DD-PBE0 on HSE06 geometries gives a complex of Ga-site Li and Ga-site Si in monoclinic Ga2O3 (charge 0, spin 1/2, on the Ga site with 4 O at a mean 1.84 Å and the Ga site with 4 O at a mean 1.84 Å, about C1 symmetry, nucleus: Ga with 6 O at 1.93 to 2.08 Å, 2.01 Å from the atom with the most spin) a ⁶⁹Ga quadrupolar coupling constant CQ of 10.5 MHz and a local spin population from Voronoi analysis of -0.006 electrons.
PBEsol on HSE06 geometries predicts that a complex of Ga-site Li and a vacancy on the N sublattice in wurtzite GaN (P6_3mc) (charge 0, spin 1/2, about Cs symmetry, nucleus: Ga with 4 N at 1.93 to 1.98 Å, 3.09 Å from the atom with the most spin, mean of 2 alike) (remark: this charge is never the stable one) has a ⁶⁹Ga quadrupolar coupling constant CQ of 10.5 MHz and a local spin population from Voronoi analysis of 0.006 electrons.